DFT results

1. tetragonal WSi2 (P4/mmm, #123): PBEsol density 8.464 g/cm³, mean distance to the nearest neighbour 2.415 Å, lattice constant a 2.992 Å, lattice constant c 5.261 Å, mean distance from the W site to its 8 nearest neighbours 2.571 Å [experiment: WSi2 (C11b, I4/mmm): density = 9870 kg/m³]